We ran r2SCAN+rVV10 on Cs2Be2S3 in C2/c and found that its rigidity modulus is 7.5 GPa, its Young's modulus E is 20.0 GPa, its negative ratio of transverse to axial strain is 0.33, its calculated density is 3.15 g/cm3, its inverse volume compressibility is 19.1 GPa and its A_U is 3.4.

We ran DFT (r2SCAN) on Mg2ZnBN3 in P63/mmc and found that its rigidity modulus is 44.8 GPa, its Young's modulus E is 119 GPa, its negative ratio of transverse to axial strain is 0.33, its calculated density is 3.27 g/cm3, its inverse volume compressibility is 119 GPa and its A_U is 1.2.

When intermetallic SrRh6Sn6 in Immm is calculated with DFT (r2SCAN), the rigidity modulus is 76.8 GPa, the Young's modulus E is 195 GPa, the negative ratio of transverse to axial strain is 0.27, the calculated density is 9.70 g/cm3, the inverse volume compressibility is 140 GPa and the A_U is 0.31.

When yttrium indium selenide (Y3InSe2) in Immm is calculated with r2SCAN+rVV10, the rigidity modulus is 42.2 GPa, the Young's modulus E is 106 GPa, the negative ratio of transverse to axial strain is 0.25, the calculated density is 5.82 g/cm3, the inverse volume compressibility is 70.8 GPa and the A_U is 1.5.